orthorhombic GeAsSe [Pnna, no. 52]
functional: r2SCAN+rVV10
magnetic moment per atom: 0.00 μB/atom

zircon-type CrLuO4
functional: r²SCAN
crystal density: 6.39 g/cm3
energy relative to competing phases: -16 meV/atom
E_coh: 5.99 eV/atom
DOS(EF): 0.44 per eV per atom

monoclinic AlNi2NaO6 [P2/m, no. 10]
functional: r2SCAN+rVV10
atomic volume: 11.0 Å^3/atom

tetragonal MnNiN [P4/mmm, no. 123]
functional: r2SCAN+rVV10
crystal density: 6.98 g/cm3
energy relative to competing phases: 251 meV/atom
E_coh: 4.58 eV/atom
DOS(EF): 0.46 per eV per atom

L10 PtCo [P4/mmm, no. 123]
functional: PBE
ΔHf: -0.09 eV/atom

LaThS2 [R-3m]
functional: r²SCAN
ΔHf: -2.23 eV/atom

FrAgAt2 [P4/nmm]
functional: HSE06
calculated band gap: 1.52 eV

tetragonal Ga9Hf3Ge2 [P4/mmm, no. 123]
functional: PBE
magnetic moment per atom: 0.00 μB/atom

tetragonal Zn3KSb2As [P4/nmm, no. 129]
functional: r2SCAN+rVV10
magnetic moment per atom: 0.00 μB/atom

K10Pd5Cl24 [P4/mmm]
functional: HSEsol
calculated band gap: 1.12 eV

trigonal AlYTeO6 [P312, no. 149]
functional: HSE06
calculated smallest direct band-gap energy Eg,dir: 5.97 eV
crystal density: 5.31 g/cm3
energy relative to competing phases: -22 meV/atom

orthorhombic Co4Mg3Ge4 [Immm, no. 71]
functional: r²SCAN
crystal density: 6.01 g/cm3
energy relative to competing phases: 98 meV/atom
DOS(EF): 0.48 per eV per atom

CsAu3Tl2P2 [R-3m]
functional: r2SCAN+rVV10
magnetic moment per atom: 0.00 μB/atom

monoclinic CaB2O4 [P2_1/c, no. 14]
functional: r²SCAN
ΔHf: -2.92 eV/atom
measured: CaB2O4 (Pbcn): formation enthalpy = -2030.9 kJ/mol (single crystal, 298 K)

cubic FeNi2S4 [Fd-3m, no. 227]
functional: r²SCAN
largest site-resolved magnetic moment: 3.18 μB
saturation magnetisation μ_0M_s: 0.19 T
magnitude of the spin polarisation P at the Fermi energy: 58 %
energetic preference for ferromagnetism over the lowest-lying alternative ordering: 131 meV per magnetic atom

antifluorite K2Te
functional: DD-RSH-CAM with spin-orbit coupling
calculated DD-RSH-CAM direct–fundamental gap difference Eg,dir − Eg: 0.04 eV